Computed values

Q: What does rMS-RPBEl give for a (11-20)-oriented surface of MoAs (space group No. 187) (thickness t = 10.0 Å)?
A: The work function is 4.43 eV.

Task: estimate the DFT-r2SCAN result for a (110)-oriented surface of Hf2NiC (space group No. 63) (thickness t = 13.1 Å).
Answer: work function 3.39 eV

Task: estimate the HSE06+D3(BJ) result for a 2D form of TaSn2PtSe8 (space group No. 6) (2 monolayers).
Answer: work function 5.30 eV

Q: What does GAM give for a (110)-oriented surface of Ir5Rh (space group No. 38) (thickness t = 5.8 Å)?
A: The work function is 4.87 eV.

Q: What does DFT-PBEsol give for a (010)-oriented surface of RuRh2Co2Al5 (space group No. 8) (thickness t = 8.2 Å)?
A: The work function is 4.88 eV.

Task: estimate the r²SCAN+rVV10 result for a (101)-oriented surface of Ta5Fe (space group No. 123) (thickness t = 9.1 Å).
Answer: work function 3.78 eV

Q: What does DFT-r2SCAN give for a (001)-oriented surface of ZrNiGe (space group No. 129) (thickness t = 12.8 Å)?
A: The work function is 3.00 eV.

Task: estimate the DFT-HSE06 result for the (110) surface of MgZrPdAg (space group F-43m) (4.6 Å film).
Answer: work function 3.95 eV

Task: estimate the DFT-PBEsol result for a (110)-oriented surface of WFe2Al (space group No. 123) (thickness t = 4.0 Å).
Answer: work function 4.84 eV

Q: What does DFT-PBEsol give for a (010)-oriented surface of La2ZnIrO6 (space group No. 14) (thickness t = 11.5 Å)?
A: The work function is 4.60 eV.

Q: What does HLE17 give for a (110)-oriented film of SnAu (t ≈ 15 Å, outermost Sn atoms replaced with Al) (remark: doubtful)?
A: The work function is 5.30 eV.

Q: What does DFT-HSE06 give for a (010)-oriented surface of Ca2Pt2In (space group No. 15) (thickness t = 5.6 Å)?
A: The work function is 3.30 eV.

Q: What does DFT-PBEsol give for a (10-10)-oriented film of MgZn2O3 (parent-cubic {211} orientation, thickness of about 10 Å, with replacement of the outermost zinc by copper)?
A: The work function is 5.80 eV.

Q: What does DFT-r2SCAN give for the (100) surface of La6ZnIn (space group I4/mmm) (13.2 Å film)?
A: The work function is 2.97 eV.

Task: estimate the DFT-HSE06 result for a (100)-oriented surface of IrCuB (space group No. 43) (thickness t = 8.6 Å).
Answer: work function 5.01 eV

Task: estimate the HSEsol result for a (110)-oriented surface of Pd5Te (space group No. 12) (thickness t = 9.2 Å).
Answer: work function 5.05 eV

Q: What does DFT-r2SCAN give for a (10-10) film of Fe2Ge (about 11 Å thick)?
A: The work function is 4.65 eV.

Task: estimate the DFT-PBEsol result for a (010)-oriented surface of CrFe2Rh3 (space group No. 65) (thickness t = 5.6 Å) (remark: doubtful).
Answer: work function 4.90 eV

Task: estimate the DFT-HSE06 result for a (101)-oriented surface of Au4Cu (space group No. 139) (thickness t = 11.3 Å).
Answer: work function 4.91 eV

Q: What does DFT-PBEsol give for a (10-10)-oriented surface of Y3NiAl3Ge2 (space group No. 189) (thickness t = 6.0 Å)?
A: The work function is 3.38 eV.

Task: estimate the vdW-DF3-opt2 result for a (001)-oriented surface of SrPdIn (space group No. 62) (thickness t = 8.5 Å).
Answer: work function 2.90 eV

Q: What does r²SCAN+SOC give for the (101) surface of Mg2Sc2Ir4B (space group I4/mmm) (18.7 Å film)?
A: The work function is 4.10 eV.

Q: What does DFT-HSE06 give for a (10-10)-oriented surface of ScPd2Ga (space group No. 194) (thickness t = 3.7 Å)?
A: The work function is 3.89 eV.

Q: What does DFT-r2SCAN give for the (100) surface of Zr4NiGa (space group I422) (13.3 Å film)?
A: The work function is 3.05 eV.

Q: What does DFT-r2SCAN give for a (10-10)-oriented surface of Hf3RhPd2Al3 (space group No. 189) (thickness t = 6.2 Å)?
A: The work function is 3.77 eV.

Q: What does rMS-RPBEl give for a (110)-oriented film of LiNi2Si (t ≈ 10 Å, outermost Li atoms replaced with Mg)?
A: The work function is 3.68 eV.

Q: What does DFT (LDA) give for a (001)-oriented surface of CuSn2 (space group No. 62) (thickness t = 17.6 Å)?
A: The work function is 4.68 eV.

Task: estimate the WC result for the (110) surface of WRh (space group P4/mmm) (11.6 Å film).
Answer: work function 4.31 eV

Q: What does r²SCAN+rVV10 give for a (001)-oriented surface of Pt2GeSn (space group No. 59) (thickness t = 13.7 Å) (remark: doubtful)?
A: The work function is 4.61 eV.

Task: estimate the HSE03 result for a (11-20)-oriented surface of CrRh3 (space group No. 187) (thickness t = 5.3 Å).
Answer: work function 4.55 eV

Q: What does DFT-HSE06 give for a (110)-oriented surface of WIr5Al4 (space group No. 123) (thickness t = 4.1 Å)?
A: The work function is 4.95 eV.

Q: What does DFT-r2SCAN give for a (11-20)-oriented surface of CrTiHfN3 (space group No. 156) (thickness t = 4.6 Å) (remark: not the ground state; doubtful)?
A: The work function is 3.83 eV.